| Compound | Symmetry | Functional | V/N [Å3/atom] |
|---|---|---|---|
| Na2CdCl2Br2 | I4/mmm, no. 139 | HSE06 | 29.4 |